Calculated properties

- Li₃CoGa₃O₈ in R-3m: r2SCAN+U me* in the ab plane 14 mₑ, me* along c 25 mₑ
- La₂SnCl₂ in P-3m1: r2SCAN+rVV10 me* in the ab plane 0.40 mₑ, me* along c 0.67 mₑ
- C₁₂H₁₂CuN₈ in P-1: r2SCAN+rVV10 me* (14° from [001]) 6.8 mₑ, effective mass mn* for electrons 16° away from [111] 27 mₑ
- Ba₂Sr₃CaMg₂Si₄O₁₆ in Pm: r2SCAN effective mass of electrons along the crystallographic b axis 0.40 mₑ, me* along c 0.41 mₑ, me* along a 0.53 mₑ